Simulation summary

## triclinic zirconium nitride Zr5N2 in P-1, #2
OFR2 results
density of states within about 0.4 eV of the Fermi energy: 0.688 states/eV per atom

## tetragonal PuNTe in P4/nmm, #129, Sb-on-Te substitution, 12.5% Sb
rVV10 results
density of states within about 0.4 eV of the Fermi energy: 1.409 states/eV per atom
spin polarisation near the Fermi level: 68.47 %
net μ_spin per cell: 30 Bohr magnetons
largest single-site spin moment (m_max): 3.684 Bohr magnetons

## HfNbN2 in Pbcm, neutral N vacancy (next to 4 Hf and 2 Nb), 32-atom cell
HISS results
density of states within about 0.4 eV of the Fermi energy: 0.228 states/eV per atom

## tetragonal W-Ni-Ga compound WNi6Ga in P4/mmm, #123
MS0 results
density of states within about 0.4 eV of the Fermi energy: 0.748 states/eV per atom

## orthorhombic titanium gallium carbide Ti4GaC2 in Cmcm, #63, neutral Ga-on-C antisite defect, 42-atom cell
HSEsol results
density of states within about 0.4 eV of the Fermi energy: 0.367 states/eV per atom

## orthorhombic silver indium antimonide Ag6InSb in Pmm2, #25, neutral Ag-on-In antisite defect, 32-atom cell
DFT-PBEsol results
density of states within about 0.4 eV of the Fermi energy: 0.278 states/eV per atom

## Ta3Nb2Au in Cmmm
HSEsol results
density of states within about 0.4 eV of the Fermi energy: 0.641 states/eV per atom
mixing enthalpy with respect to Cmmm Nb5Au and Cmmm Ta5Au: -25.28 meV per atom

## ScTi3 in P63/mmc, neutral Sc vacancy, 24-atom cell
vdW-DF3-opt1 results
density of states within about 0.4 eV of the Fermi energy: 1.475 states/eV per atom

## tetragonal Mg-Ta-Ir compound Mg3TaIr4 in P4/mmm, #123, neutral Mg vacancy defect (site 1 of 3), 32-atom cell
DFT-r2SCAN results
density of states within about 0.4 eV of the Fermi energy: 0.322 states/eV per atom

## monoclinic Sr-Au-Sn compound SrAu3Sn2 in C2/m, #12
r²SCAN+SOC results
density of states within about 0.4 eV of the Fermi energy: 0.303 states/eV per atom

## tetragonal Ru-Ir-Cu-Al compound Ru3IrCu2Al6 in P4mm, #99
r²SCAN+SOC results
density of states within about 0.4 eV of the Fermi energy: 0.406 states/eV per atom

## MnCoGe in P63/mmc, W substituting for Ge, 1 in 12
DFT-PBEsol results
density of states within about 0.4 eV of the Fermi energy: 0.841 states/eV per atom
spin polarisation near the Fermi level: -13.70 %
net μ_spin per cell: 30.21 Bohr magnetons
largest single-site spin moment (m_max): 2.527 Bohr magnetons

## trigonal calcium nickel copper silicide Ca2Ni3CuSi2 in P3m1, #156, neutral N interstitial defect, 32-atom cell
r²SCAN+rVV10 results
density of states within about 0.4 eV of the Fermi energy: 0.459 states/eV per atom

## Ti3Co3NiPtAl2 in Cm
DFT-r2SCAN results
density of states within about 0.4 eV of the Fermi energy: 0.600 states/eV per atom
spin polarisation near the Fermi level: 23.18 %
largest single-site spin moment (m_max): 1.516 Bohr magnetons
mixing enthalpy with respect to C2/m Ti3Co3Pt2Al2 and C2/m Ti3Co3Ni2Al2: -16.43 meV per atom

## tetragonal La-Rh-Ga compound LaRhGa5 in P4/mmm, #123
DFT-HSE06 results
density of states within about 0.4 eV of the Fermi energy: 0.269 states/eV per atom

## rhombohedral Ni-In compound NiIn4 in R-3m, #166, Zn-on-In substitution (12-fold site), 1 in 28
r²SCAN+rVV10 results
density of states within about 0.4 eV of the Fermi energy: 0.426 states/eV per atom

## tetragonal Zr-Co-Al compound Zr2Co2Al in P4/mbm, #127
r²SCAN+rVV10 results
density of states within about 0.4 eV of the Fermi energy: 0.933 states/eV per atom

## orthorhombic ordered Sn0.25Ge0.75 in Cmcm, #63
DFT (LDA) results
density of states within about 0.4 eV of the Fermi energy: 0.076 states/eV per atom

## tetragonal Nb-Ru-Ni-Al compound NbRu5NiAl5 in I-4m2, #119, neutral N interstitial defect, 24-atom cell
DFT-r2SCAN results
density of states within about 0.4 eV of the Fermi energy: 0.228 states/eV per atom

## NbWS3Te in Pmm2, Al substituting for W (10-fold site), 1 in 4
rVV10 results
density of states within about 0.4 eV of the Fermi energy: 0.463 states/eV per atom

## monoclinic FeMn3BC3 in Pm, #6
DFT (LDA) results
density of states within about 0.4 eV of the Fermi energy: 0.707 states/eV per atom
spin polarisation near the Fermi level: -0.03 %
largest single-site spin moment (m_max): 2.058 Bohr magnetons

## orthorhombic Nb-Ir compound NbIr in Pmma, #51
optB88-vdW results
density of states within about 0.4 eV of the Fermi energy: 0.861 states/eV per atom

## orthorhombic ordered Ba0.5Sr0.5Cu3O4 in Immm, #71
DFT-PBEsol results
density of states within about 0.4 eV of the Fermi energy: 0.328 states/eV per atom
spin polarisation near the Fermi level: 5.39 %
largest single-site spin moment (m_max): 0.200 Bohr magnetons

## tetragonal Pt-Au-Ga compound Pt6AuGa in P4/mmm, #123
DFT-r2SCAN results
density of states within about 0.4 eV of the Fermi energy: 0.824 states/eV per atom

## NbCo3Ni3Al in Amm2
DFT-PBEsol results
density of states within about 0.4 eV of the Fermi energy: 1.037 states/eV per atom
spin polarisation near the Fermi level: -33.02 %
largest single-site spin moment (m_max): 0.837 Bohr magnetons

## Zr3Mo3N4 in R32, W substituting for Zr, 1 in 12
DFT-r2SCAN results
density of states within about 0.4 eV of the Fermi energy: 0.511 states/eV per atom

## hexagonal Sr-Mg compound SrMg5 in P6/mmm, #191
MS-PBEl results
density of states within about 0.4 eV of the Fermi energy: 0.522 states/eV per atom

## trigonal Zr3Hf3CN5 in P3m1, #156, neutral N vacancy defect (site 5 of 5), 36-atom cell
DFT-HSE06 results
density of states within about 0.4 eV of the Fermi energy: 0.221 states/eV per atom

## monoclinic Y-Ru-Ga compound Y3Ru3Ga8 in C2/m, #12
DFT (LDA) results
density of states within about 0.4 eV of the Fermi energy: 0.540 states/eV per atom

## rhombohedral strontium zinc antimonide SrZn3Sb3 in R-3, #148, neutral Zn interstitial, 28-atom cell
optB88-vdW results
density of states within about 0.4 eV of the Fermi energy: 0.240 states/eV per atom

## orthorhombic lanthanum yttrium silicide LaYSi2 in Amm2, #38
rMS-RPBEl results
density of states within about 0.4 eV of the Fermi energy: 0.629 states/eV per atom

## orthorhombic Y-Lu-Ni-In compound YLuNi2In4 in Amm2, #38
DFT-HSE06 results
density of states within about 0.4 eV of the Fermi energy: 0.331 states/eV per atom
max. Γ phonon freq. (computed cell): 198.5 cm^-1
mixing enthalpy with respect to Cmcm YNiIn2 and Cmcm LuNiIn2: -0.248 meV per atom